| compound | case | functional | remark | result |
|---|---|---|---|---|
| La-substituted polar orthorhombic HfO2 with La on 6.25% of cation sites and 1.56% of the O sites vacant to compensate it | (111) film, in-plane biaxial strain +2%, a single quasi-random Hf30La2O63 configuration | DFT (PBEsol) | not checked against measurements | a lattice parameter 5.302 Å; lattice constant b 5.088 Å; c 5.119 Å |
| a-InGaZnO4 (low density, 5.24 g/cc) | Ga atom (bonded to 4 O at 1.81 to 1.85 Å), sample 6, generated by quenching, no defect introduced | LAK on r²SCAN geometries | such values missed their lab check; a learned potential made the glass | ⁷¹Ga NMR quadrupolar coupling parameter C_Q 10.7 MHz |